a Si vacancy with added 3 H near the interface of SiO2 on Si(001) (model 2), 2.7 Å into the Si from interface 1
functional: HSE
remark: one site in one model; includes a wider rearrangement of the stack; this method missed its lab check
thermodynamic charge-state transition energy (+1/0) from the top of the silicon valence band: 0.30 eV

V_O near an interface of HfO2/SiO2/Si(001), 2.8 Å from the second SiO2/HfO2 interface, numbered 3, into amorphous HfO2, 4 Hf bonded
functional: HSE
remark: one site in one model; a metastable level; a nearby site is lower; a lower state of another sort isn't counted; this method missed its lab check
thermodynamic charge-state transition energy (+1/0) from the top of the silicon valence band: 0.33 eV
trap depth below the Si conduction band, +1/0 transition: 0.79 eV
thermodynamic transition level ε(+1/0) relative to the valence band maximum of amorphous HfO2: 3.56 eV
thermodynamic transition level (+1/0), energy below the conduction band minimum of amorphous HfO2: 2.00 eV
thermodynamic transition level ε(+1/0) relative to the valence band maximum of amorphous SiO2: 4.19 eV
thermodynamic transition level (+1/0), energy below the conduction band minimum of amorphous SiO2: 3.28 eV